Within optPBE-vdW, MoNbZr (P3m1) is found to have a density of states within about 0.2 eV of the Fermi level of 1.146 states/eV per atom, a mean Fermi velocity of 3.847 10⁵ m/s, a Drude plasma energy (mean over directions) of 5.875 eV, a Drude plasma energy (in the basal plane) of 5.549 eV, a Drude plasma energy (along c) of 6.478 eV and a resistivity times mean free path, ρλ (mean over directions) of 7.248 10⁻¹⁶ Ω m².
Al3InN3P (Pm) was studied in HSE06, where its calculated band gap equals 0.75 eV.